Computed values

Compound, Space group, Method, DOS within ~0.2 eV of EF [states/eV per atom]
monoclinic Sn2InAu6, #12, hybrid DFT (HSE06), 0.288